Simulation summary

CsAgBeF4 [P21/m] | DFT (r2SCAN) | distance to the next valence band: 0.00 eV
HfZr4Rh [C2/m] | DFT (r2SCAN) | interband ε2 (3 eV): 16 | interband ε2 (5 eV): 10
Pd4Au3Sb [I4/mmm] | DFT (r2SCAN) | volume: 17 Å³/atom
UTcNi2 [P4/mmm] | DFT (r2SCAN) | mean interband ε2 from 800 to 2500 nm: 36
Mg2ScCr3S8 [R-3m] | DFT (r2SCAN) | mean Bader charge (Mg): 1.68 e | mean Bader charge (Sc): 1.89 e | mean Bader charge (Cr): 1.44 e | mean Bader charge (S): -1.20 e
MgNi5As3 [Cmcm] | DFT (r2SCAN) | plasma frequency: 2.46 eV | rms Fermi velocity: 2.76 ×10⁵ m/s | resistivity times mean free path: 24.6 ×10⁻¹⁶ Ω m² | lowest plasma frequency: 2.23 eV | highest plasma frequency: 2.78 eV | resistivity times mean free path along best axis: 19.9 ×10⁻¹⁶ Ω m²
orthorhombic perovskite KCaF3 | DFT (r2SCAN) | elastic constant (C44): 19.8 GPa | elastic constant (C55): 31.6 GPa | elastic constant (C66): 23.2 GPa
Y2TaPt4Ga3 [P-4m2] | DFT (r2SCAN) | electrons per atom (filled shells, Y 4d): 1.9 | band centre from the Fermi level (filled shells, Y 4d): -2.61 eV | electrons per atom (filled shells, Ta 5d): 3.9 | band centre from the Fermi level (filled shells, Ta 5d): -2.81 eV | electrons per atom (filled shells, Pt 5d): 8.9 | band centre from the Fermi level (filled shells, Pt 5d): -4.06 eV